First-principles data

Crystal  Symmetry  Theory  Remark  Result
LiMgAlF6  P321  HSE  -  calculated minimum vertical gap between the valence and conduction bands 10.48 eV
rhombohedral I8Rb2Sr3  R-3m, rhombohedral  HSE  -  calculated minimum vertical gap between the valence and conduction bands 5.05 eV
rhombohedral Ho3O6Sc  R-3, rhombohedral  HSE  4f levels left out  calculated minimum vertical gap between the valence and conduction bands 6.14 eV; calculated E_g (with SOC) 6.11 eV
rhombohedral ordered Mg0.5Hg0.5Te  R3m, rhombohedral  HSE  -  calculated minimum vertical gap between the valence and conduction bands 0.98 eV
orthorhombic Ag4O5Sb2  Pnna, orthorhombic  HSE  -  calculated minimum vertical gap between the valence and conduction bands 2.96 eV